We ran r2SCAN+rVV10 on Lu1 N2 Ti1 [P4/nmm] and found that its intermediate-to-maximum principal plasma frequency ratio is 1, its solar absorptance of a flat surface is 53 %, its visible light transmittance of a film 10 nm thick is 62 %, its negative of the ratio of the real to the imaginary part of the permittivity at 633 nm is 0.00, its optical reflectivity at a wavelength of 633 nm is 30 % and its difference in reflectivity between polarization directions at a wavelength of 633 nm is 19 points. When Al3 Cu9 Ge1 [P63/m] is calculated with r²SCAN, the intermediate-to-maximum principal plasma frequency ratio is 0.80, the solar absorptance of a flat surface is 29 %, the visible light transmittance of a film 10 nm thick is 31 %, the negative of the ratio of the real to the imaginary part of the permittivity at 633 nm is 0.48, the optical reflectivity at a wavelength of 633 nm is 58 % and the difference in reflectivity between polarization directions at a wavelength of 633 nm is 1 points.